Relaxed structures from a DFT study of interstitial H near the interface of Al2O3 on In0.5Ga0.5As(110)

They can include metastable forms and reference structures, such as a clean host or a free molecule. Learned potentials proposed many of the starting structures, and made any amorphous part.

A periodic cell (Al60As54Ga30H5In24O90, charge -1), relaxed in r2SCAN:
263
Lattice="11.849 0 0 0 12.4576 0 0.4713 -0.3127 30.4117" pbc="T T T"
As 1.682 8.328 0.107
As 1.733 4.33 0.155
As 7.308 8.304 0.152
As 7.741 4.182 0.397
As 1.849 0.295 0.505
Ga 3.17 6.375 0.477
Ga 8.862 6.501 0.602
Ga 9.02 1.966 0.658
Ga 8.906 10.04 0.691
As 7.71 12.33 0.777
Ga 2.965 2.43 0.91
Ga 2.535 10.356 1.168
H 8.555 12.321 2.035
In 0.234 4.234 2.333
In 0.307 8.287 2.342
H 1.498 10.521 2.399
In 0.164 -0.008 2.524
In 6.165 4.298 2.54
As 10.414 6.282 2.514
In 6.097 8.3 2.481
As 10.477 2.137 2.61
As 4.461 6.273 2.604
As 4.481 10.35 2.649
As 10.436 10.303 2.581
In 5.884 0.032 2.703
As 4.545 2.244 2.718
As 1.766 0.036 4.627
Ga 9.031 2.113 4.648
As 1.704 4.209 4.566
As 7.703 4.201 4.649
Ga 9.078 6.266 4.625
As 1.748 8.299 4.576
As 7.674 8.318 4.591
Ga 9.026 10.393 4.624
As 7.646 0.033 4.668
Ga 3.071 2.152 4.727
Ga 3.133 6.25 4.662
Ga 3.114 10.381 4.679
In 0.152 8.319 6.646
In 0.159 0.023 6.691
As 10.397 2.086 6.719
In 0.141 4.167 6.669
In 6.086 4.17 6.723
As 4.478 6.231 6.727
As 10.405 6.246 6.715
In 6.081 8.306 6.681
As 4.485 10.386 6.731
As 10.404 10.402 6.681
In 6.071 0.016 6.765
As 4.474 2.101 6.768
As 1.73 8.307 8.746
As 1.743 -0.002 8.781
As 7.678 0.004 8.827
Ga 3.096 2.085 8.83
Ga 9.045 2.076 8.803
As 7.681 4.148 8.807
As 1.724 4.151 8.772
Ga 3.093 6.228 8.767
Ga 9.047 6.227 8.795
As 7.687 8.3 8.76
Ga 3.109 10.375 8.767
Ga 9.044 10.386 8.75
As 4.48 6.199 10.806
In 6.081 8.267 10.832
In 11.998 8.294 10.842
As 4.505 10.357 10.787
As 10.385 10.369 10.819
In 6.064 0.001 10.9
In 11.997 -0.012 10.861
As 4.462 2.062 10.906
As 10.389 2.063 10.89
In 6.079 4.126 10.889
In 12.004 4.124 10.879
As 10.406 6.204 10.88
Ga 3.179 10.342 12.844
Ga 8.941 10.372 12.829
As 1.78 -0.066 12.918
As 1.784 4.108 12.943
Ga 3.133 6.188 12.86
As 7.642 8.247 12.932
As 1.781 8.275 12.891
As 7.616 0.007 13.001
Ga 3.138 2.024 13.015
Ga 9.007 2.051 12.968
As 7.635 4.131 13.006
Ga 9.029 6.192 12.954
As 10.286 10.293 14.837
As 4.604 10.399 14.841
In 11.873 -0.108 14.857
In 11.976 8.336 14.934
As 10.465 2.047 14.983
In 12.058 4.095 15.032
As 4.401 6.166 14.964
As 10.463 6.178 14.993
In 6.022 8.217 15.012
In 6.032 4.092 15.121
As 4.473 2.007 15.152
In 6.251 0.002 15.291
Ga 2.63 6.439 16.673
Ga 3.073 10.333 16.718
As 1.632 -0.095 16.902
Ga 8.92 10.249 16.892
Ga 2.814 2.025 17.017
As 7.937 3.82 16.979
Ga 9.04 6.006 17.002
As 7.584 8.045 17.132
As 1.437 8.5 17.128
Ga 9.626 1.734 17.326
As 1.511 4.248 17.309
As 7.818 -0.037 17.421
H 4.064 10.488 17.941
H 7.147 4.011 18.257
O 3.589 6.582 18.314
O 10.32 9.955 18.25
O 10.832 2.803 18.46
O 3.397 1.412 18.889
O 9.984 5.51 18.85
O 10.476 0.46 18.993
O 4.975 4.01 19.14
Al 11.358 4.42 19.12
Al 10.97 11.307 19.18
Al 2.094 0.104 19.28
Al 3.782 5.228 19.397
O 5.158 8.962 19.524
Al 3.853 7.79 19.566
Al 7.027 8.384 19.581
Al 9.721 9.049 19.679
O 8.029 9.819 19.659
O 0.784 11.148 19.695
O 8.742 7.601 19.825
Al 11.161 1.79 19.963
Al 4.011 2.631 20.001
O 6.253 11.525 20.035
O 2.764 4.034 20.235
Al 8.992 5.976 20.245
O 3.193 11.215 20.209
O 1.096 1.337 20.254
O 2.283 8.312 20.315
Al 4.853 10.548 20.284
O 5.919 2.24 20.414
Al 6.234 3.954 20.404
O 0.694 5.646 20.386
O 7.343 5.321 20.523
O 4.512 6.446 20.513
Al 1.867 10.061 20.512
O 11.244 8.47 20.615
O 10.055 10.701 20.717
Al 8.085 11.15 20.738
Al 6.284 0.616 20.768
O 10.936 3.566 20.752
Al 0.766 7.351 20.875
O 8.02 0.474 21.097
O 6.702 7.876 21.353
Al 1.647 4.57 21.503
Al 5.926 6.265 21.598
O 10.624 1.15 21.666
O 3.528 2.083 21.674
Al 1.832 1.741 21.803
O 5.438 4.447 21.922
O 9.812 5.875 21.865
Al 11.142 9.889 21.938
O 5.021 10.095 22.036
O 5.202 0.351 22.076
O 1.122 9.857 22.092
Al 8.97 1.364 22.23
Al 10.191 4.14 22.261
O 7.775 10.425 22.367
O 1.144 3.163 22.547
Al 6.481 9.185 22.512
O 8.704 3.099 22.607
O 2.619 5.424 22.691
O 0.551 7.019 22.678
O 1.345 0.456 22.906
Al 11.425 0.372 23.04
Al 4.786 1.909 23.012
Al 10.617 7.099 22.988
O 10.392 8.822 23.148
O 5.182 6.553 23.157
O 11.002 11.187 23.246
Al 4.733 11.501 23.181
Al 4.305 4.982 23.348
O 8.89 0.39 23.706
O 11.109 4.291 23.742
Al 1.97 9.679 23.66
O 3.087 11.028 23.711
O 2.884 8.174 23.814
O 6.412 1.913 23.881
Al 1.949 6.602 23.893
Al 7.937 11.322 23.931
O 4.2 3.359 24.038
Al 7.536 3.254 24.111
O 6.165 8.672 24.146
O 4.124 0.717 24.25
O 6.228 11.585 24.162
Al 0.477 2.857 24.338
Al 2.367 0.226 24.396
O 11.11 1.494 24.36
Al 4.515 7.626 24.379
O 10.118 6.647 24.6
Al 10.74 9.997 24.566
O 6.856 4.709 24.657
O 0.687 9.598 24.848
O 3.583 5.99 24.881
O 8.894 10.225 24.921
O 2.011 1.98 24.965
Al 9.457 1.237 25.226
Al 5.887 0.551 25.262
Al 11.228 5.256 25.256
O 8.756 2.876 25.356
O 0.894 6.32 25.359
Al 3.605 2.622 25.526
O 12.085 3.741 25.883
Al 6.556 8.46 25.865
O 1.818 11.87 25.862
O 7.656 0.4 25.953
O 7.521 6.965 26.081
Al 9.278 7.007 26.125
O 4.823 8.14 26.092
Al 6.797 5.283 26.288
O 10.835 10.491 26.323
O 4.906 11.485 26.3
O 4.973 1.755 26.389
Al 3.737 5.544 26.602
Al 0.783 10.326 26.582
O 2.958 3.901 26.688
O 10.16 5.595 26.735
Al 9.03 10.116 26.731
O 7.174 9.791 26.846
Al 3.247 11.389 26.793
O 10.029 1.405 26.891
O 2.509 9.786 27.026
O 5.321 5.399 27.09
Al 1.156 6.827 27.099
Al 8.908 3.034 27.159
O 9.496 8.399 27.189
Al 1.311 3.654 27.292
O 2.884 6.935 27.369
O 7.64 4.263 27.493
O 12.138 8.247 27.543
Al 3.721 8.551 27.475
Al 5.829 10.677 27.614
Al 7.885 0.316 27.709
O 0.712 5.26 27.93
O 3.292 0.272 28.01
O 0.933 2.03 28.048
O 9.046 11.452 27.968
Al 4.926 1.099 28.069
O 0.495 11.579 28.123
Al 11.025 1.869 28.241
O 6.258 -0.182 28.309
O 7.95 1.962 28.27
O 10.328 3.507 28.32
Al 10.824 5.208 28.329
O 4.771 9.58 28.386
Al 10.707 8.269 28.551
Al 1.625 0.426 28.657
Al 10.673 11.485 28.797
Al 6.83 3.266 28.851
O 5.315 2.44 29.087
O 10.459 6.617 29.312
O 10.658 0.728 29.52
O 10.547 9.806 29.467
H 4.765 5.987 29.793

A periodic cell (Al60As54Ga30H5In24O90, charge -1), relaxed in r2SCAN:
263
Lattice="11.849 0 0 0 12.4576 0 0.4713 -0.3127 30.4117" pbc="T T T"
As 1.653 8.361 0.108
As 1.6 4.27 0.163
As 7.312 8.428 0.212
Ga 3.401 10.324 0.178
Ga 3.02 6.343 0.444
As 7.596 4.372 0.454
As 1.871 0.097 0.701
Ga 8.848 6.603 0.69
Ga 8.959 10.131 0.721
As 7.729 0.016 0.823
Ga 2.734 2.346 0.994
Ga 8.723 2.27 1.02
H 8.588 12.392 2.069
In 0.364 8.401 2.342
In 0.164 4.331 2.382
In 5.983 8.431 2.52
In 0.071 0.111 2.588
In 5.981 4.348 2.606
As 4.354 6.359 2.584
As 10.403 6.415 2.58
As 4.275 10.405 2.635
As 10.452 10.379 2.644
In 5.823 -0.009 2.71
As 4.452 2.22 2.707
As 10.399 2.254 2.742
As 1.665 4.249 4.595
As 1.703 8.367 4.625
As 7.605 8.366 4.61
As 1.692 0.055 4.679
As 7.584 0.065 4.696
Ga 3.016 2.165 4.738
As 7.606 4.253 4.673
Ga 3.074 6.306 4.671
Ga 9.006 6.315 4.654
Ga 8.978 10.432 4.666
Ga 8.931 2.163 4.752
Ga 3.098 10.431 4.755
In 11.949 0.059 6.739
In 11.939 4.209 6.687
As 4.418 6.283 6.749
As 10.342 6.279 6.746
In 6.032 8.35 6.713
In 11.938 8.352 6.675
As 10.347 10.437 6.729
In 6.02 0.045 6.799
As 4.413 2.127 6.793
As 10.341 2.129 6.785
In 6.008 4.21 6.755
As 4.436 10.422 6.825
As 1.689 0.025 8.829
As 1.675 4.183 8.796
As 7.62 4.179 8.837
Ga 3.037 6.264 8.786
Ga 8.995 6.252 8.826
As 1.672 8.339 8.782
As 7.639 8.327 8.796
Ga 3.059 10.403 8.841
Ga 8.987 10.416 8.79
As 7.63 0.039 8.867
Ga 3.041 2.11 8.851
Ga 8.989 2.112 8.852
As 4.431 6.228 10.828
In 6.017 0.024 10.934
In 11.946 0.013 10.899
As 4.415 2.085 10.93
As 10.344 2.092 10.93
In 6.025 4.154 10.915
In 11.961 4.151 10.901
As 10.359 6.227 10.914
In 6.035 8.292 10.862
In 11.948 8.319 10.874
As 4.461 10.38 10.859
As 10.335 10.393 10.86
Ga 3.091 6.215 12.876
As 1.739 8.299 12.927
Ga 3.146 10.36 12.908
Ga 8.893 10.391 12.861
As 1.743 -0.051 12.953
As 7.57 0.028 13.041
Ga 3.098 2.038 13.031
Ga 8.957 2.074 12.986
As 1.754 4.128 12.961
As 7.584 4.153 13.038
Ga 8.983 6.209 12.977
As 7.599 8.264 12.967
In 11.83 -0.096 14.874
As 10.247 10.307 14.868
As 4.57 10.411 14.915
As 10.442 2.071 14.975
In 12.037 4.117 15.043
As 4.357 6.185 14.987
As 10.434 6.19 15.008
In 5.988 8.229 15.047
In 11.94 8.351 14.965
In 5.973 4.106 15.139
As 4.437 2.009 15.173
In 6.228 0.014 15.338
Ga 2.595 6.452 16.695
Ga 3.019 10.324 16.768
As 1.581 -0.098 16.933
Ga 8.913 10.268 16.935
Ga 2.786 2.011 17.025
As 7.904 3.848 16.986
Ga 9.026 6.025 17.009
As 7.572 8.055 17.16
As 1.382 8.489 17.176
Ga 9.562 1.804 17.274
As 1.491 4.244 17.329
As 7.818 -0.003 17.465
H 3.977 10.474 18.024
H 7.187 3.981 18.316
O 3.58 6.593 18.326
O 10.332 9.946 18.279
O 10.8 2.773 18.452
O 3.402 1.395 18.893
O 9.978 5.5 18.856
O 10.465 0.427 19.061
O 4.973 4.007 19.115
Al 11.341 4.389 19.084
Al 10.992 11.294 19.204
Al 2.103 0.091 19.288
Al 3.778 5.221 19.385
Al 3.866 7.786 19.583
Al 7.043 8.388 19.597
O 5.161 8.968 19.559
Al 9.748 9.047 19.713
O 8.055 9.817 19.674
O 0.799 11.124 19.731
O 8.768 7.606 19.869
Al 11.162 1.768 19.96
Al 4.03 2.622 19.985
O 6.275 11.502 20.044
O 2.773 4.015 20.225
O 1.105 1.316 20.264
Al 9.005 5.974 20.253
Al 4.857 10.559 20.303
O 3.2 11.234 20.267
O 5.944 2.232 20.369
Al 6.248 3.949 20.358
O 0.711 5.646 20.401
O 2.306 8.307 20.357
O 7.35 5.325 20.527
O 4.524 6.428 20.512
Al 1.892 10.052 20.538
Al 6.33 0.614 20.727
O 10.945 3.556 20.736
O 11.292 8.482 20.654
O 10.076 10.68 20.761
Al 8.115 11.14 20.754
Al 0.791 7.336 20.896
O 8.055 0.463 21.104
O 6.695 7.878 21.365
Al 1.649 4.548 21.481
Al 5.949 6.243 21.582
O 10.67 1.146 21.696
O 3.558 2.076 21.669
Al 1.863 1.728 21.788
O 5.443 4.411 21.888
O 9.822 5.873 21.876
Al 11.183 9.886 21.97
O 5.275 0.355 22.062
O 4.995 10.123 22.076
Al 9.01 1.346 22.236
Al 10.206 4.137 22.244
O 1.19 9.896 22.15
O 7.774 10.415 22.378
O 1.138 3.137 22.521
Al 6.468 9.189 22.52
O 8.74 3.079 22.606
O 2.623 5.371 22.691
O 0.567 7.008 22.705
O 1.415 0.432 22.938
Al 4.839 1.901 22.993
Al 10.63 7.085 23.013
Al 11.467 0.362 23.06
O 5.212 6.5 23.15
O 10.429 8.814 23.178
Al 4.779 11.539 23.214
Al 4.32 4.943 23.312
O 11.045 11.179 23.29
O 8.94 0.376 23.717
O 11.128 4.32 23.723
Al 1.981 9.584 23.703
O 2.897 8.094 23.794
O 6.453 1.895 23.906
Al 1.962 6.535 23.908
Al 7.972 11.314 23.932
O 4.278 3.34 24.04
O 4.093 0.651 24.127
Al 7.599 3.23 24.119
O 6.153 8.66 24.146
O 3.24 10.799 24.107
O 6.275 11.618 24.178
Al 0.463 2.927 24.305
Al 2.356 0.506 24.449
O 11.184 1.486 24.382
Al 4.535 7.561 24.356
O 6.934 4.696 24.633
O 10.125 6.644 24.633
Al 10.738 9.981 24.598
O 2.064 2.169 24.94
O 3.591 5.932 24.876
O 0.705 9.599 24.894
O 8.901 10.223 24.939
Al 6.004 0.577 25.298
Al 9.493 1.215 25.25
Al 11.226 5.263 25.275
O 8.825 2.863 25.358
O 0.905 6.32 25.384
Al 3.688 2.724 25.579
O 12.083 3.77 25.86
Al 6.558 8.428 25.87
Al 3.357 10.958 25.94
O 7.724 0.424 25.982
O 2.071 12.181 25.984
O 7.53 6.939 26.074
O 4.835 8.037 26.061
Al 9.28 6.964 26.172
O 4.982 1.716 26.343
Al 6.856 5.239 26.271
O 4.957 11.431 26.284
O 10.807 10.287 26.379
Al 3.778 5.522 26.609
O 2.972 3.915 26.731
O 10.19 5.57 26.775
O 2.565 9.614 26.755
Al 0.697 9.857 26.752
Al 8.997 10.043 26.766
O 10.076 1.377 26.9
O 7.16 9.76 26.851
O 5.366 5.317 27.047
Al 1.179 6.741 27.141
Al 8.995 2.987 27.181
Al 1.303 3.607 27.266
O 9.471 8.322 27.269
O 2.901 6.868 27.393
Al 3.754 8.448 27.437
O 7.732 4.246 27.476
O 12.154 8.207 27.549
Al 5.805 10.67 27.65
Al 1.756 0.261 27.725
Al 7.944 0.295 27.758
O 0.945 1.907 27.788
O 0.721 5.209 27.947
O 0.621 11.319 27.947
O 9.082 11.398 27.952
Al 4.928 1.114 28.103
O 6.291 -0.188 28.287
O 3.364 0.421 28.257
Al 11.088 1.768 28.293
O 8.035 1.95 28.317
O 4.842 9.416 28.328
O 10.407 3.437 28.36
Al 10.84 5.147 28.385
Al 10.686 8.204 28.622
Al 10.786 11.387 28.694
Al 6.907 3.276 28.839
O 5.397 2.499 29.009
O 10.471 6.567 29.349
O 10.858 0.514 29.423
O 10.602 9.763 29.473
H 4.635 5.924 29.776
H 1.34 0.152 30.035

A periodic cell (Al60As54Ga30H5In24O90, charge -1), relaxed in r2SCAN:
263
Lattice="11.849 0 0 0 12.4576 0 0.4713 -0.3127 30.4117" pbc="T T T"
As 1.739 4.2 0.121
As 1.867 8.223 0.096
As 7.319 8.246 0.226
As 1.822 0.116 0.253
As 7.816 4.131 0.459
Ga 3.278 6.193 0.467
H 11.753 10.425 0.529
Ga 8.905 10.023 0.633
Ga 9.073 1.869 0.702
Ga 8.888 6.459 0.681
Ga 2.947 2.215 0.809
Ga 2.859 10.361 0.754
As 7.73 12.265 0.873
As 10.966 10.374 1.89
H 8.569 12.143 2.139
In 0.261 4.199 2.322
In 0.447 8.167 2.331
In 0.372 0.142 2.48
In 6.162 4.226 2.569
As 4.472 6.212 2.633
As 10.468 6.272 2.554
In 6.095 8.257 2.568
As 4.456 10.332 2.622
As 10.505 2.107 2.655
As 4.501 2.193 2.681
In 5.89 0.023 2.821
Ga 9.296 10.426 4.341
As 1.694 4.176 4.579
As 1.743 8.274 4.62
As 7.722 8.368 4.612
As 1.772 0.006 4.684
As 7.657 -0.011 4.743
Ga 3.084 2.132 4.736
Ga 8.987 2.062 4.699
As 7.724 4.184 4.66
Ga 3.129 6.208 4.689
Ga 9.039 6.29 4.656
Ga 3.098 10.355 4.686
In 0.115 -0.037 6.734
As 10.393 2.063 6.743
In 0.116 4.154 6.679
In 6.08 4.163 6.724
As 10.394 6.24 6.733
In 6.103 8.282 6.661
In 11.949 8.351 6.686
As 4.493 10.367 6.724
As 10.331 10.395 6.694
In 6.055 0.028 6.782
As 4.453 2.105 6.797
As 4.467 6.223 6.753
As 1.739 -0.004 8.797
Ga 3.067 2.095 8.846
Ga 9.023 2.062 8.813
As 7.669 4.143 8.82
As 1.69 4.154 8.794
Ga 3.069 6.219 8.782
Ga 9.027 6.228 8.807
As 1.716 8.303 8.762
As 7.675 8.302 8.778
Ga 3.1 10.368 8.761
Ga 9.057 10.382 8.787
As 7.661 -0.009 8.854
As 4.462 6.204 10.824
In 6.07 8.269 10.841
As 4.491 10.358 10.799
In 6.048 0.005 10.917
In 11.985 -0.016 10.872
As 4.443 2.067 10.925
As 10.371 2.059 10.903
In 6.059 4.131 10.893
In 11.973 4.128 10.895
As 10.385 6.214 10.901
In 11.982 8.303 10.858
As 10.367 10.372 10.881
As 1.765 -0.059 12.939
Ga 3.113 6.2 12.872
As 1.763 8.287 12.915
Ga 3.167 10.35 12.858
Ga 8.921 10.382 12.874
As 7.589 0.016 13.034
Ga 3.117 2.032 13.025
Ga 8.983 2.057 12.965
As 1.766 4.119 12.958
As 7.614 4.141 13.018
Ga 9.005 6.206 12.965
As 7.617 8.258 12.962
In 11.852 -0.096 14.87
As 10.262 10.309 14.888
As 4.581 10.413 14.877
As 10.456 2.069 14.968
In 12.046 4.12 15.042
As 4.374 6.181 14.987
As 10.444 6.198 15.008
In 6 8.231 15.038
In 11.96 8.356 14.956
In 5.994 4.103 15.115
As 4.449 2.013 15.173
In 6.237 0.013 15.325
Ga 2.612 6.465 16.695
Ga 3.046 10.345 16.75
As 1.598 -0.084 16.936
Ga 8.911 10.279 16.942
Ga 2.795 2.03 17.029
As 7.905 3.865 16.98
Ga 9.019 6.046 17.004
As 7.561 8.073 17.175
As 1.408 8.512 17.166
Ga 9.553 1.821 17.264
As 1.494 4.263 17.334
As 7.811 0.006 17.464
H 4.02 10.499 17.992
H 7.163 3.996 18.295
O 3.585 6.616 18.336
O 10.317 9.961 18.301
O 10.795 2.791 18.448
O 3.392 1.422 18.914
O 9.966 5.526 18.859
O 10.447 0.449 19.071
Al 11.325 4.407 19.084
O 4.972 4.034 19.151
Al 10.965 11.315 19.222
Al 2.088 0.116 19.297
Al 3.776 5.252 19.403
Al 3.843 7.816 19.594
Al 7.019 8.413 19.623
O 5.14 8.996 19.586
Al 9.719 9.072 19.732
O 8.028 9.843 19.688
O 0.774 11.15 19.744
O 8.741 7.631 19.892
Al 11.147 1.791 19.963
Al 4.008 2.653 20.007
O 6.246 11.531 20.078
O 2.764 4.053 20.242
O 1.089 1.337 20.278
Al 8.984 5.994 20.253
Al 4.831 10.584 20.336
O 3.176 11.251 20.265
O 5.916 2.267 20.441
Al 6.228 3.983 20.413
O 0.7 5.671 20.422
O 2.28 8.335 20.368
O 7.331 5.356 20.546
O 4.498 6.465 20.538
Al 1.865 10.078 20.553
O 10.926 3.574 20.734
O 11.265 8.504 20.676
Al 6.286 0.638 20.778
O 10.047 10.705 20.778
Al 8.076 11.165 20.771
Al 0.772 7.362 20.906
O 8.018 0.489 21.125
O 6.671 7.917 21.401
Al 1.645 4.58 21.503
Al 5.913 6.291 21.623
O 10.65 1.171 21.704
O 3.523 2.117 21.689
Al 1.834 1.75 21.81
O 5.43 4.472 21.935
O 9.814 5.892 21.868
Al 11.155 9.915 21.987
O 5.196 0.37 22.085
O 4.944 10.147 22.112
Al 8.989 1.377 22.238
Al 10.195 4.16 22.244
O 1.163 9.931 22.168
O 7.732 10.444 22.398
O 1.12 3.168 22.535
O 8.718 3.113 22.607
Al 6.423 9.221 22.562
O 2.604 5.41 22.724
O 0.547 7.047 22.715
O 1.391 0.461 22.969
Al 4.791 1.937 23.007
Al 10.607 7.117 22.994
Al 11.442 0.387 23.072
O 5.172 6.568 23.192
O 10.394 8.843 23.189
O 11.011 11.206 23.306
Al 4.724 11.565 23.253
Al 4.302 4.997 23.357
O 8.917 0.406 23.717
O 11.109 4.333 23.729
Al 1.936 9.633 23.736
O 2.862 8.15 23.84
O 6.426 1.93 23.875
Al 1.935 6.586 23.922
Al 7.933 11.354 23.947
Al 7.565 3.267 24.11
O 4.243 3.381 24.058
O 4.066 0.703 24.184
O 6.097 8.713 24.199
O 3.173 10.87 24.154
O 6.236 11.657 24.184
Al 0.449 2.951 24.321
O 11.157 1.519 24.387
Al 4.494 7.621 24.427
Al 2.315 0.514 24.503
O 10.085 6.647 24.597
Al 10.689 10.005 24.61
O 6.881 4.713 24.659
O 3.566 5.991 24.917
O 0.662 9.633 24.923
O 2.038 2.191 24.97
O 8.837 10.246 24.954
Al 9.473 1.25 25.24
Al 5.975 0.634 25.273
Al 11.204 5.287 25.265
O 8.791 2.896 25.352
O 0.868 6.359 25.387
Al 3.667 2.748 25.594
O 12.069 3.801 25.876
Al 6.511 8.478 25.919
O 1.979 -0.254 26.045
O 7.691 0.455 25.955
Al 3.293 11.015 26.013
O 7.464 6.965 26.059
Al 9.215 6.968 26.109
O 4.781 8.146 26.154
O 5.034 1.808 26.34
Al 6.802 5.268 26.293
O 4.919 11.439 26.29
O 10.748 10.318 26.378
Al 3.739 5.571 26.646
O 2.956 3.948 26.747
O 10.144 5.596 26.744
O 2.493 9.683 26.846
Al 0.628 9.928 26.782
Al 8.953 10.077 26.78
O 10.049 1.396 26.891
O 7.109 9.791 26.928
O 5.327 5.386 27.086
Al 1.147 6.787 27.137
Al 8.945 3.033 27.163
O 9.411 8.324 27.192
Al 1.292 3.64 27.291
O 2.863 6.922 27.422
O 7.693 4.29 27.498
O 12.114 8.244 27.564
Al 3.693 8.535 27.569
Al 7.887 0.335 27.721
Al 5.737 10.72 27.687
O 0.908 1.946 27.846
Al 1.725 0.287 27.869
O 0.692 5.25 27.949
O 9.029 11.468 27.946
O 0.476 11.416 27.991
O 3.393 0.528 28.113
Al 4.955 1.202 28.079
O 6.255 -0.135 28.292
Al 11.047 1.826 28.26
O 7.994 1.979 28.28
O 10.366 3.477 28.323
Al 10.805 5.18 28.344
Al 10.595 8.203 28.541
O 4.717 9.581 28.488
Al 10.675 11.452 28.751
Al 6.92 3.312 28.896
O 5.396 2.54 29.074
O 10.459 6.588 29.319
O 10.434 9.764 29.323
O 10.671 0.663 29.502
H 4.902 5.744 29.816
